* Ca2PF (Pmmn), +2% biaxial strain in the (001) plane: PBEsol strain energy per atom 5.463 meV/atom, avg. in-plane stress (+ = tension) 2.040 GPa
* RhPt2Zn (Cmmm), -4.5% biaxial strain in the (001) plane: PBEsol average volume per atom 13.6 Å³ per atom